When BaSr2SiO5 in Fmmm is calculated with SevenNet-0+D3(BJ) (machine-learned potential) (remark: doubtful: the cell and its end members may not have kept one structure), the enthalpy of mixing ΔH_mix from the I4/mcm end members Ba3SiO5 and Sr3SiO5 is 48.82 meV atom⁻¹.
We ran r²SCAN+D3(BJ) on Ba2SrSiO5 in I4/mcm (remark: doubtful: the cell and its end members may not have kept one structure) and found that its enthalpy of mixing ΔH_mix from the I4/mcm end members Ba3SiO5 and Sr3SiO5 is 62.69 meV atom⁻¹.